Formula  Space group  Functional  Result
Hg₂CdBr₆  No. 12  r2SCAN+rVV10  first-neighbor distance r(Hg–Br) 2.53 Å; first-neighbor distance r(Cd–Br) 2.64 Å
Cu6TaVSe8  P-4m2  r²SCAN  first-neighbor distance r(V–Se) 2.35 Å; first-neighbor distance r(Cu–Se) 2.39 Å; first-neighbor distance r(Ta–Se) 2.44 Å
Pr₅Ge₃C  No. 193  r²SCAN  first-neighbor distance r(Pr–C) 2.62 Å; first-neighbor distance r(Pr–Ge) 3.18 Å
Cs₃Pr₂TbTe₆  No. 12  r2SCAN+rVV10  first-neighbor distance r(Tb–Te) 3.12 Å; first-neighbor distance r(Pr–Te) 3.21 Å; first-neighbor distance r(Cs–Te) 3.77 Å
Tl₂CrNpSe₄  No. 10  r2SCAN+rVV10  first-neighbor distance r(Cr–Se) 2.65 Å; first-neighbor distance r(Np–Se) 2.83 Å; first-neighbor distance r(Tl–Se) 3.21 Å
Li₂ZnSiSe₄  No. 7  r²SCAN  first-neighbor distance r(Si–Se) 2.28 Å; first-neighbor distance r(Zn–Se) 2.44 Å; first-neighbor distance r(Li–Se) 2.51 Å
BaFeCd2H8  P-3m1  r²SCAN  first-neighbor distance r(Fe–H) 1.57 Å; first-neighbor distance r(Cd–H) 1.91 Å; first-neighbor distance r(Ba–H) 2.75 Å
LiTl₂CrCl₆  No. 164  r2SCAN+U+rVV10  first-neighbor distance r(Cr–Cl) 2.35 Å; first-neighbor distance r(Li–Cl) 2.48 Å; first-neighbor distance r(Tl–Cl) 3.36 Å
Cs₂RbCrH₆  No. 225  r²SCAN  first-neighbor distance r(Cr–H) 1.76 Å; first-neighbor distance r(Rb–H) 2.77 Å; first-neighbor distance r(Cs–H) 3.24 Å
CaMg₂Cu₃  No. 194  r²SCAN  first-neighbor distance r(Mg–Cu) 2.60 Å; first-neighbor distance r(Ca–Cu) 2.92 Å
MoNi  P21/m  r²SCAN  first-neighbor distance r(Ni–Ni) 2.51 Å; first-neighbor distance r(Mo–Ni) 2.57 Å
C₃₀H₂F₂₀O₄Pt  No. 2  r2SCAN+rVV10  first-neighbor distance r(H–C) 1.08 Å; first-neighbor distance r(C–O) 1.28 Å; first-neighbor distance r(C–F) 1.32 Å; first-neighbor distance r(C–C) 1.38 Å; first-neighbor distance r(Pt–O) 1.98 Å
MgFeIr₂  No. 225  r²SCAN  first-neighbor distance r(Fe–Ir) 2.63 Å; first-neighbor distance r(Mg–Ir) 2.63 Å
monazite-type PbCrO₄  -  r²SCAN  first-neighbor distance r(Cr–O) 1.63 Å; first-neighbor distance r(Pb–O) 2.51 Å
ordered K₀.₅Li₀.₅I₀.₅Br₀.₅  No. 156  r2SCAN+rVV10  first-neighbor distance r(Li–Br) 2.39 Å; first-neighbor distance r(Li–I) 2.89 Å; first-neighbor distance r(K–Br) 3.12 Å
Sc2IrAuGa4  Amm2  r²SCAN  first-neighbor distance r(Ir–Ga) 2.54 Å; first-neighbor distance r(Ga–Ga) 2.58 Å; first-neighbor distance r(Au–Ga) 2.60 Å; first-neighbor distance r(Sc–Ir) 2.80 Å; first-neighbor distance r(Sc–Au) 2.83 Å
(H₃O)₂SnF₆·2H₂O  No. 14  r2SCAN+rVV10  first-neighbor distance r(O–H) 0.98 Å; first-neighbor distance r(H–F) 1.56 Å; first-neighbor distance r(Sn–F) 1.95 Å
La₃Ni₂Ga₂  No. 57  r²SCAN  first-neighbor distance r(Ni–Ga) 2.51 Å; first-neighbor distance r(La–Ni) 2.76 Å; first-neighbor distance r(La–Ga) 3.04 Å
C₁₃H₁₂BF₂N₃  No. 2  r2SCAN+rVV10  first-neighbor distance r(C–H) 1.08 Å; first-neighbor distance r(C–N) 1.30 Å; first-neighbor distance r(N–N) 1.34 Å; first-neighbor distance r(B–F) 1.40 Å
SrNi2Al9  P6/mmm  r²SCAN  first-neighbor distance r(Ni–Al) 2.27 Å; first-neighbor distance r(Sr–Al) 3.50 Å
ordered Mg₂IrSn₀.₅Ge₀.₅  No. 187  r²SCAN  first-neighbor distance r(Ir–Ge) 2.55 Å; first-neighbor distance r(Ir–Sn) 2.55 Å; first-neighbor distance r(Mg–Ir) 2.82 Å
BaV2O5(SeO3)  Pnma  r²SCAN  first-neighbor distance r(V–O) 1.59 Å; first-neighbor distance r(Se–O) 1.65 Å; first-neighbor distance r(Ba–O) 2.69 Å
Ti2CuZn8  C2/m  r²SCAN  first-neighbor distance r(Cu–Zn) 2.51 Å; first-neighbor distance r(Zn–Zn) 2.55 Å; first-neighbor distance r(Ti–Zn) 2.65 Å
Rh₂PdB₂  No. 9  r²SCAN  first-neighbor distance r(B–B) 1.99 Å; first-neighbor distance r(Rh–B) 2.08 Å; first-neighbor distance r(Pd–B) 2.16 Å